{"formula": "InGaZnO₄ quenched into the amorphous state at 270 K ps⁻¹", "case": "O atom (bonded to 2 Ga and 2 Zn; 2.70 Å from the defect) at an O vacancy (charge +2; the missing O was bonded to 1 In, 1 Ga and 2 Zn; nearest metals Ga at 2.2 Å, In at 2.4 Å, Zn at 2.7 Å, Zn at 2.9 Å and Ga at 3.3 Å)", "xc": "r²SCAN", "remark": "not checked against measurements; a learned potential made the glass; without the cell's charged background, about 0.2 eV higher per unit of positive charge; with the core hole its sign may differ", "initial-state O 1s core-level binding energy shift relative to the O average in the defect-free film [eV]": 1.11, "change in the atom's initial-state O 1s binding energy on introducing the defect [eV]": 0.26}
{"formula": "amorphous indium gallium oxide with an atomic In:Ga ratio of 3:1", "case": "O atom (bonded to 3 In and 1 Ga; 2.89 Å from the defect) at an O vacancy holding one H (charge +1; as H on metal; the missing O was bonded to 2 In and 2 Ga; nearest metals Ga at 2.0 Å, In at 2.1 Å, Ga at 2.3 Å, In at 2.7 Å and Ga at 3.3 Å)", "xc": "r²SCAN", "remark": "not checked against measurements; a learned potential made the glass; without the cell's charged background, about 0.2 eV higher per unit of positive charge; with the core hole its sign may differ", "initial-state O 1s core-level binding energy shift relative to the O average in the defect-free film [eV]": -0.24, "change in the atom's initial-state O 1s binding energy on introducing the defect [eV]": 0.10}
{"formula": "amorphous In-Ga oxide (In:Ga = 1:2)", "case": "O atom (bonded to 3 In and 1 Ga; to 2 In and 1 Ga without the defect; 3.57 Å from the defect) at an O vacancy (charge +2; the missing O was bonded to 1 In and 2 Ga; nearest metals Ga at 1.8 Å, Ga at 2.2 Å, In at 2.7 Å, Ga at 3.5 Å and Ga at 3.5 Å)", "xc": "r²SCAN", "remark": "not checked against measurements; a learned potential made the glass; includes a lasting rearrangement of the glass; without the cell's charged background, about 0.2 eV higher per unit of positive charge; with the core hole its sign may differ", "initial-state O 1s core-level binding energy shift relative to the O average in the defect-free film [eV]": -0.06, "change in the atom's initial-state O 1s binding energy on introducing the defect [eV]": -0.18}
{"formula": "a-In–Ga–Zn–O with cation ratio In:Ga:Zn = 5:1:6", "case": "O atom (bonded to 1 In and 3 Zn; to 1 In and 2 Zn without the defect; 3.98 Å from the defect) at interstitial H (charge -1; as a hydroxyl; nearest metals Zn at 2.4 Å, Zn at 2.5 Å, In at 2.5 Å, Zn at 2.5 Å and In at 2.9 Å)", "xc": "r²SCAN", "remark": "not checked against measurements; a learned potential made the glass; metals trap two of the electrons, and in HSE06 such forms are almost never as stable as charge +1; includes a lasting rearrangement of the glass; without the cell's charged background, about 0.2 eV higher per unit of positive charge; with the core hole its sign may differ", "initial-state O 1s core-level binding energy shift relative to the O average in the defect-free film [eV]": -0.34, "change in the atom's initial-state O 1s binding energy on introducing the defect [eV]": -0.10}
{"formula": "a-In–Ga–Zn–O with cation ratio In:Ga:Zn = 4:2:3", "case": "O atom (bonded to 4 In; 3.00 Å from the defect) at interstitial H (charge +1; as a hydroxyl; nearest metals In at 2.7 Å, Ga at 2.7 Å, In at 2.8 Å, In at 2.8 Å and Ga at 3.2 Å)", "xc": "r²SCAN", "remark": "not checked against measurements; a learned potential made the glass; without the cell's charged background, about 0.2 eV higher per unit of positive charge; with the core hole its sign may differ", "initial-state O 1s core-level binding energy shift relative to the O average in the defect-free film [eV]": 0.35, "change in the atom's initial-state O 1s binding energy on introducing the defect [eV]": 0.01}
{"formula": "a-In–Ga–Zn–O with cation ratio In:Ga:Zn = 2:1:1", "case": "O atom (bonded to 1 Ga and 2 Zn; to 1 Ga and 3 Zn without the defect; 2.71 Å from the defect) at an O vacancy holding one H (charge +1; as H on metal; the missing O was bonded to 1 Ga and 2 Zn; nearest metals Ga at 1.9 Å, Zn at 2.0 Å, Zn at 2.8 Å, Zn at 3.0 Å and Zn at 3.3 Å)", "xc": "r²SCAN", "remark": "not checked against measurements; a learned potential made the glass; without the cell's charged background, about 0.2 eV higher per unit of positive charge; with the core hole its sign may differ", "initial-state O 1s core-level binding energy shift relative to the O average in the defect-free film [eV]": 0.11, "change in the atom's initial-state O 1s binding energy on introducing the defect [eV]": 0.23}
{"formula": "a-In–Ga–Zn–O with cation ratio In:Ga:Zn = 1:3:2", "case": "O atom (neighbours Ga at 1.88 Å (which has 5 O), In at 2.10 Å (5 O), In at 2.18 Å (6 O)), defect-free, quenched sample 3", "xc": "r²SCAN", "remark": "not checked against measurements; a learned potential made the glass", "initial-state O 1s core-level binding energy shift relative to the O average in the defect-free film [eV]": -0.02}
{"formula": "amorphous In₂O₃ (a-In₂O₃)", "case": "O atom (bonded to 3 In; 3.72 Å from the defect) at an O vacancy (charge +2; the missing O was bonded to 3 In; nearest metals In at 2.5 Å, In at 2.9 Å, In at 3.2 Å, In at 3.6 Å and In at 3.8 Å)", "xc": "r²SCAN", "remark": "not checked against measurements; a learned potential made the glass; includes a lasting rearrangement of the glass; without the cell's charged background, about 0.2 eV higher per unit of positive charge; with the core hole its sign may differ", "initial-state O 1s core-level binding energy shift relative to the O average in the defect-free film [eV]": 0.64, "change in the atom's initial-state O 1s binding energy on introducing the defect [eV]": -0.14}
{"formula": "a-In–Ga–Zn–O with cation ratio In:Ga:Zn = 1:1:2", "case": "O atom (neighbours Ga at 1.82 Å (which has 4 O), Zn at 1.92 Å (4 O), Zn at 1.95 Å (3 O); 3.47 Å from the defect) at an O vacancy (charge 0; the missing O was bonded to 2 In and 2 Zn; nearest metals Zn at 1.7 Å, In at 2.2 Å, In at 2.6 Å, Zn at 3.0 Å and Ga at 3.1 Å)", "xc": "r²SCAN", "remark": "not checked against measurements; a learned potential made the glass; with the core hole its sign may differ", "initial-state O 1s core-level binding energy shift relative to the O average in the defect-free film [eV]": -0.50, "change in the atom's initial-state O 1s binding energy on introducing the defect [eV]": -1.10}
{"formula": "a-In–Ga–Zn–O with cation ratio In:Ga:Zn = 4:1:1", "case": "O atom (bonded to 2 In and 1 Ga; 3.20 Å from the defect) at interstitial H (charge -1; as H on metal; nearest metals In at 1.9 Å, In at 2.0 Å, Ga at 2.8 Å, In at 3.0 Å and In at 3.1 Å)", "xc": "r²SCAN", "remark": "not checked against measurements; a learned potential made the glass; usually not the lowest form at this charge; without the cell's charged background, about 0.2 eV higher per unit of positive charge; with the core hole its sign may differ", "initial-state O 1s core-level binding energy shift relative to the O average in the defect-free film [eV]": 0.01, "change in the atom's initial-state O 1s binding energy on introducing the defect [eV]": -0.01}
{"formula": "amorphous Ga2O3", "case": "O atom (neighbours Ga at 1.83 Å (which has 4 O), Ga at 1.90 Å (4 O), Ga at 2.06 Å (5 O); 2.39 Å from the defect) at an O vacancy holding one H (charge +1; as H on metal; the missing O was bonded to 4 Ga; nearest metals Ga at 1.8 Å, Ga at 2.1 Å, Ga at 2.2 Å, Ga at 2.3 Å and Ga at 3.4 Å)", "xc": "r²SCAN", "remark": "not checked against measurements; a learned potential made the glass; without the cell's charged background, about 0.2 eV higher per unit of positive charge; with the core hole its sign may differ", "initial-state O 1s core-level binding energy shift relative to the O average in the defect-free film [eV]": 0.48, "change in the atom's initial-state O 1s binding energy on introducing the defect [eV]": 0.64}